MgNi2Si2 (I4/mmm, no. 139), (100) surface, 5.7 Å thin film by PBEsol => surface energy γ 1.6 J/m²
Ba2MnZn2As2O2 (I4/mmm, no. 139) by PBEsol+DMFT => maximum long-time d-shell magnetic moment in the paramagnetic phase 4.675 μB, maximum instantaneous local moment of a d shell 4.707 μB
In3Al3NP5 (P3m1), Ga substituting for Al (site 1 of 3), 1 in 9 by optB88-vdW (remark: doubtful: it includes the strain energy of another functional's geometry) => substitution energy E_sub 0.7 eV
Nb2Sn4S6Se5Cl (Cm), close pair by r2SCAN+D3(BJ) => shortest Cl–Cl distance 3.308 Å
Ti2Sn (Cmcm, no. 63), In_Sn center, 1 in every 12 substituted by HSE03 => average DOS within approximately ±0.4 eV of the Fermi level 0.853 states/eV per atom
GaSb, (100) film, about 14 Å thick, with Bi for the outermost Sb by HSE06 => average DOS within approximately ±0.2 eV of the Fermi level 0.356 states/eV per atom
manganese mononitride (I4/m, no. 87), (110) surface, 5.3 Å thin film by HSE06 (remark: doubtful: it includes the strain energy of another functional's geometry) => surface energy γ 0.8 J/m²
SrGa2Al6 (P4/mmm, no. 123), neutral Al_Ga center, relative to the pure elements, supercell of 36 atoms by WC (remark: doubtful: it includes the strain energy of another functional's geometry) => defect formation enthalpy ΔHf 0.4 eV